Calculated properties

formula & space group & system & theory & remark & result \\
\hline
WPt$_2$Cu & P4/mmm, #123 & +1.5% biaxial strain in the (100) plane & DFT (r2SCAN) & - & c-axis lattice parameter 7.551 Å; mass density 18.07 g/cm3; avg. NN distance r$_{NN}$ 2.717 Å; distance from copper to the closest atom in its first coordination shell 2.706 Å; maximum first-shell Cu–neighbour separation r$_{max}$ 2.821 Å; strain component in the direction normal to (100) -1.056 % \\
primitive-mixed CuAu copper zinc tin sulfide & - & -3.6% biaxial strain in the (001) plane, other dimensions held & hybrid DFT (HSE06) & - & calculated minimum vertical band gap 1.333 eV; energy relative to the unstrained structure 28.43 meV per atom; average in-plane stress (tensile positive) -6.800 GPa \\
K$_2$GaO$_2$F & P$\bar{3}$m1, #164 & - & DFT (PBEsol) & - & c$_{33}$ 186.7 GPa; c$_{44}$ 46.98 GPa; polycrystalline Poisson's ratio ν (Hill average) 0.309; longitudinal wave velocity of the polycrystalline aggregate 5.818 km/s; v$_t$ (polycrystal) 3.056 km/s; Debye temperature Θ$_D$ from the average sound velocity 428.2 K \\
LiCo$_2$GaO$_4$ & I$\bar{4}$2m, #121 & - & MACE-MPA-0 (machine-learned potential) & not the ground state & c$_{44}$ 72.53 GPa; polycrystalline Poisson's ratio ν (Hill average) 0.315 \\
CsKPdSi$_2$ & P$\bar{6}$m2, #187 & - & hybrid DFT (HSE06) & - & calculated bandgap 0.98 eV \\
TiCuAl$_4$ & P3m1, #156 & - & PET-OMAD-S (machine-learned potential) & - & c$_{44}$ 39.36 GPa; polycrystalline Poisson's ratio ν (Hill average) 0.318; longitudinal wave velocity of the polycrystalline aggregate 5.897 km/s; v$_t$ (polycrystal) 3.047 km/s; Debye temperature Θ$_D$ from the average sound velocity 409.5 K \\
TaAlRu$_4$ & F$\bar{4}$3m, #216 & - & MACE-MPA-0 (machine-learned potential) & without LO-TO splitting & top zone-centre optical mode 278 cm^-1 \\
Cd$_2$YPO$_6$ & R$\bar{3}$, #148 & - & DFT (PBEsol) & - & static ε$_r$ 32.1 \\
BaLuO6I & P312 & - & BLYP & - & mean atomic volume 18.0 Å3/atom \\
Li$_2$CdI$_4$ & C2/m, #12 & - & evGW0@r²SCAN & - & calculated bandgap 4.20 eV \\
Na4H3F & I4/mmm & - & SevenNet-0 (machine-learned potential) & - & c$_{44}$ 16.74 GPa; polycrystalline Poisson's ratio ν (Hill average) 0.204; longitudinal wave velocity of the polycrystalline aggregate 5.089 km/s; v$_t$ (polycrystal) 3.103 km/s; Debye temperature Θ$_D$ from the average sound velocity 426.9 K \\
tetragonal scheelite lutetium niobate & - & - & MACE-MPA-0 (machine-learned potential) & - & maximum zone-centre vibrational frequency of the computational cell 774.2 cm^-1 \\
PbSnS$_2$ & P4/nmm, #129 & - & PET-OMAD-S (machine-learned potential) & - & enthalpy of formation -0.50 eV atom⁻¹ \\
La$_3$YSc$_4$S$_{12}$ & Pm, #6 & - & DFT (r2SCAN) & - & minimum optical phonon frequency ω$_{min}$ at the Γ point (imaginary modes negative) 49.07 cm^-1; mean high-frequency relative permittivity 7.162; orientationally averaged refractive index in the long-wavelength limit 2.676 \\
Na$_2$CsNbO$_4$ & I$\bar{4}$2m, #121 & -3% biaxial strain in the (001) plane & DFT-LDA & - & calculated minimum vertical band gap 3.900 eV \\
In2Ga2Sb3As & P3m1 & - & DFT (r2SCAN) & - & mass density 5.511 g/cm3; avg. NN distance r$_{NN}$ 2.667 Å; a-axis lattice constant 4.397 Å; c-axis lattice parameter 14.57 Å; ⟨d⟩ from the Sb site to its 4 NNs 2.734 Å \\
InGa2BSb3P & Cm & - & DFT (PBEsol) & - & mean atomic volume 24.9 Å3/atom \\
Be$_2$RuH$_6$ & Fm$\bar{3}$m, #225 & - & r²SCAN+D3(BJ) & - & harmonic mean of the directional hole effective masses 0.440 mₑ \\
Zr$_2$VZn & P4/mmm, #123 & - & MACE-MPA-0 (machine-learned potential) & - & enthalpy of formation -0.06 eV atom⁻¹ \\
ordered TiIn$_{0.5}$Ga$_{0.5}$ & P4/mmm, #123 & - & DFT (PBEsol) & - & enthalpy of formation -0.38 eV atom⁻¹ \\
K$_2$ScInO$_4$ & P2/m, #10 & - & r²SCANh & - & calculated minimum vertical band gap 4.627 eV \\
CoMo$_3$ & Immm, #71 & -0.5% uniaxial strain along [001] & SevenNet-l3i5 (machine-learned potential) & - & energy relative to the unstrained structure 0.139 meV per atom; uniaxial stress (tension positive) -0.610 GPa \\
BaSrAgAuO$_4$ & P$\bar{1}$, #2 & - & DFT (r2SCAN) & doubtful & mean high-frequency relative permittivity 7.172; orientationally averaged refractive index in the long-wavelength limit 2.678 \\
MgAg2SnSe4 & I-42m & +1% biaxial strain in the (100) plane, other dimensions held & HSEsol & without LO-TO splitting & top zone-centre optical mode 276 cm^-1 \\